First-principles data

Formula	Space group	Method	Remark	Result
Co3IrSi4	R3	GFN1-xTB (tight binding)	-	V/N 12.4 Å³ per atom
MnFePtPd	P4mm	MACE-MPA-0 (machine-learned potential)	not the ground state	stiffness matrix element C44 103.1 GPa
Fe4VC2Si	I4/mcm	DFT (PBE)	-	maximum atom-resolved spin moment 0.760 Bohr magnetons
Al2SeS	R3m	r2SCAN+D3(BJ)	-	calculated minimum direct band gap 2.845 eV